Calculated properties

crystal & system & functional & remark & ΔE_B(Zn 1s, initial state) with respect to the pristine-film Zn average [eV] & Zn 1s binding energy shift in the initial-state approximation, relative to the same atom without the defect [eV] \\
\hline
amorphous form of InGaZnO4 & Zn atom (bonded to 4 O; 2.01 Å from the defect) at an O vacancy holding one H (charge -1; as H on metal; the missing O was bonded to 1 Ga and 3 Zn; nearest metals Zn at 1.8 Å, Zn at 1.9 Å, Zn at 2.0 Å, Ga at 3.0 Å and In at 3.3 Å) & r²SCAN & not checked against measurements; a learned potential made the glass; it may ionize in a larger cell; metals trap two of the electrons, and in HSE06 such forms are almost never as stable as charge +1; without the cell's charged background, about 0.2 eV higher per unit of positive charge; with the core hole its sign may differ & 0.26 & 0.06 \\